DFT results

Crystal & Symmetry & Case & Theory & Maximum local magnetic moment (PBEsol+U+V) [Bohr magnetons] \\
\hline
MnF3 & P312 & element: Mn & PBEsol+U+V (U and V by linear response) & 4.26 \\